First-principles data

According to BLYP, orthorhombic Sc₄CSe₂S (Cmmm, no. 65) has an atomic volume of 19 Å3/atom.
At the LDA+U level, a neutral iodine antisite on the lithium site in rhombohedral Ni₂LiIO₆ (R3, no. 146) (40-atom cell) (remark: doubtful) shows a net spin magnetic moment per cell of 2 μB.
According to DFT (LDA), orthorhombic Ag₂TeS₂Se(010) (Cmc2₁, no. 36) (8.4 Å film) has a computed VBM–CBM gap of 1.3 eV.
According to DFT-PBEsol, a nitrogen atom occupying an oxygen lattice site in tetragonal CuSO₄ (P4̄2c, no. 112) (1 in 16) has a net spin magnetic moment per cell of 2.999 μB and a maximum local spin moment of 0.592 μB.
According to DFT-r2SCAN, a (101̄0)-oriented surface of hexagonal WPt₃ intermetallic (P6₃/mmc, no. 194) (9.5 Å film) has an electron work function of 5.4 eV.
At the DFT-r2SCAN level, a silicon atom occupying a tin lattice site in monoclinic Sn₂Mg₂GeO₈ (C2/m, no. 12) (1 in 4) shows a ΔE_sub of -3.5 eV.
According to DFT-PBEsol, tetragonal Ru₄FeIr₄ intermetallic (I4/mmm, no. 139) has an E_form of 0.0 eV/atom.
According to DFT-r2SCAN, a tungsten atom occupying an iron lattice site in L12 Pd₃Fe (1 in 8) has a N(E) within ~0.4 eV of EF of 0.713 states/eV per atom, a spin polarization near EF of -42.72 %, a net spin magnetic moment per cell of 32.12 μB and a maximum local spin moment of 3.656 μB.